Task: estimate the r2SCAN result for marcasite-type NiSb2.
Answer: reflectance at 450 nm 63 %, reflectance at 550 nm 64 %, reflectance at 633 nm 62 % and reflectance at 650 nm 62 %

Q: What does r2SCAN give for BaPd2PtGa4 in R-3m?
A: The reflectance at 450 nm is 35 %, the reflectance at 550 nm is 59 %, the reflectance at 633 nm is 64 % and the reflectance at 650 nm is 64 %.

Q: What does r2SCAN give for tetragonal B1 Ba1 Ir2 P1 in I4mm?
A: The reflectance at 450 nm is 35 %, the reflectance at 550 nm is 36 %, the reflectance at 633 nm is 41 % and the reflectance at 650 nm is 42 %.

Task: estimate the r2SCAN result for cubic Cu1 Ga1 Mg1 Sc1 in F-43m.
Answer: reflectance at 450 nm 39 %, reflectance at 550 nm 42 %, reflectance at 633 nm 51 % and reflectance at 650 nm 54 %

Q: What does r2SCAN+rVV10 give for monoclinic H1 Se2 Te1 in C2/m?
A: The reflectance at 450 nm is 66 %, the reflectance at 550 nm is 66 %, the reflectance at 633 nm is 65 % and the reflectance at 650 nm is 64 %.

Task: estimate the r2SCAN result for tetragonal Mo1 Nb3 Ta4 in P4/mmm.
Answer: reflectance at 450 nm 50 %, reflectance at 550 nm 47 %, reflectance at 633 nm 53 % and reflectance at 650 nm 55 %

Q: What does r2SCAN give for tetragonal Ga2 Ni2 Sc1 in I4/mmm?
A: The reflectance at 450 nm is 44 %, the reflectance at 550 nm is 45 %, the reflectance at 633 nm is 55 % and the reflectance at 650 nm is 56 %.

Q: What does r2SCAN give for tetragonal ordered SrZn2Sn0.5Ge1.5 in P-4m2?
A: The reflectance at 450 nm is 55 %, the reflectance at 550 nm is 50 %, the reflectance at 633 nm is 48 % and the reflectance at 650 nm is 48 %.

Q: What does r2SCAN give for orthorhombic Ir2 Mg1 Pd1 Y3 Zn2 in Amm2?
A: The reflectance at 450 nm is 52 %, the reflectance at 550 nm is 54 %, the reflectance at 633 nm is 60 % and the reflectance at 650 nm is 62 %.

Task: estimate the r2SCAN result for orthorhombic Ge1 Rh5 Sn2 in Pbam.
Answer: reflectance at 450 nm 52 %, reflectance at 550 nm 58 %, reflectance at 633 nm 60 % and reflectance at 650 nm 61 %

Task: estimate the r2SCAN result for tetragonal Ni9 Si2 W1 in P4/mmm.
Answer: reflectance at 450 nm 58 %, reflectance at 550 nm 61 %, reflectance at 633 nm 65 % and reflectance at 650 nm 65 %

Task: estimate the r2SCAN result for monoclinic Au6 Sn1 Zn5 in P2/m.
Answer: reflectance at 450 nm 73 %, reflectance at 550 nm 75 %, reflectance at 633 nm 77 % and reflectance at 650 nm 77 %